[DFT-LDA] TiNiSnS3, sheet: work function = 4.21 eV
[PET-OMAD-S+D3(BJ) (machine-learned potential)] RbLi2InCl6(11-20) slab (R-3), d_slab = 9.6 Å: surface energy = 0.34 J/m²
[rev-vdW-DF2] MgZn5S2Se4 (Cm), neutral magnesium on the zinc site (site 5 of 5), 24-atom host supercell, chemical potentials taken from the elemental phases (remark: doubtful: it includes the strain energy of another functional's geometry): formation energy = -1.10 eV
[WC] ZnIn3AsTe4 (P1), copper dopant on a zinc site, 1 out of 4 (remark: doubtful: it includes the strain energy of another functional's geometry): substitution energy = 1.10 eV
[r2SCAN meta-GGA] BaMgBiH(100) slab (P4/nmm), d_slab = 9.4 Å: computed band gap = 1.38 eV
[GGA-PBEsol] Ga3P2As (P3m1), indium dopant on a gallium site (site 2 of 6), 1 out of 24: substitution energy = 0.47 eV
[r2SCAN meta-GGA] Cd2Hg3Se2Te3 (Cm): volume = 33.0 Å³ per atom
[HSE06 hybrid DFT] Fe3Co2Ni7 (Pm): density of states within about 0.4 eV of the Fermi level = 0.197 states/eV per atom, spin polarisation near the Fermi level = -3.09 %, largest spin moment on one atom = 3.391 μB
[MS1] Li2CaGe (Fm-3m), cadmium dopant on a lithium site, 1 out of 32 (remark: doubtful: it includes the strain energy of another functional's geometry): substitution energy = 1.08 eV
[HSE06 hybrid DFT] Hf5Fe4Al (P4/mmm) (remark: doubtful): spin polarisation near the Fermi level = 35.29 %
[mBEEF] V5MoFe2 (I4/mmm): density of states within about 0.4 eV of the Fermi level = 0.619 states/eV per atom
[SevenNet-0 (machine-learned potential)] BiGaO3 (Pmc2_1), magnesium dopant on a bismuth site, 1 out of 6 (remark: doubtful: it relaxed to a cell whose proportions differ from the given one's by over 8%): substitution energy = -1.98 eV
[HSE06 hybrid DFT] La2MnPt3As4 (P-4m2), neutral As vacancy (site 2 of 3), 30-atom cell, from the pure elements (remark: not the ground state; doubtful: it includes the strain energy of another functional's geometry): formation energy = 0.35 eV
[v2-sregTM] NiAs-type NiPo(10-10) slab, d_slab = 14.4 Å: work function = 4.37 eV
[GAM] SrAu2Zn2 (P4/nmm) (remark: doubtful: it includes the strain energy of another functional's geometry): formation energy = -0.15 eV per atom
[HSE06 hybrid DFT] Cd2P2O7 (P-1), neutral missing phosphorus atom (site 2 of 2), 44 atoms/cell: mean outward shift of the defect site's first shell of neighbours = -0.071 Å, largest shift of a host atom = 0.808 Å